First-principles data

zinc-blende InP, at 2 gigapascals by GGA-PBE → CBM effective mass 0.05 m0; vs measured: InP (F-43m) at ambient pressure: electron mass = 0.08 m_e (300 K)
rock-salt PbS by GGA-PBEsol (remark: doubtful: the gap is so narrow that the bands may be inverted) → CBM effective mass 0.11 m0; vs measured: electron mass = 0.16 m_e (300 K, n-type, 1-17e17 cm-3, apparent Faraday mass assuming spherical energy surfaces, Faraday rotation)
vacancy-ordered double perovskite Cs2SnCl6, +1% isotropic strain within the (001) plane by GGA-PBEsol → CBM effective mass 0.56 m0
AlB2N2P (space group I-4m2, #119) by r²SCAN → CBM effective mass 0.35 m0
zinc-blende Si0.5Ge0.5, -0.5% isotropic strain within the (001) plane by BLYP → CBM effective mass 0.14 m0
CsRb3I4 (space group Pm-3m) by LDA → CBM effective mass 0.30 m0
ordered Ge0.25Si0.75 (space group P3m1, #156) by PBEsol+SOC (remark: doubtful: the gap is so narrow that the bands may be inverted) → CBM effective mass 0.27 m0
rock-salt BaSe (space group Fm-3m, #225), [110] axis strained uniaxially by -1% by TASK (remark: doubtful) → CBM effective mass 0.41 m0
antifluorite K2Te, [001] axis strained uniaxially by +1% by WC → CBM effective mass 0.29 m0
rock-salt MgS (space group Fm-3m, #225) by GGA-PBE → CBM effective mass 0.35 m0
ordered Ga0.5Al0.5P (space group P-4m2, #115), +2.4% isotropic strain within the (110) plane by LDA → CBM effective mass 0.33 m0
zinc-blende ZnS, +3% isotropic strain within the (001) plane by GGA-PBE → CBM effective mass 0.17 m0; vs measured: unstrained ZnS (cubic, F-43m): electron mass = 0.34 m_e